Computed values

[rSCAN] Pb₃Ge₃WO₁₂ in R3 (remark: doubtful: it includes the strain energy of another functional's geometry): energy of formation = -1.74 eV/atom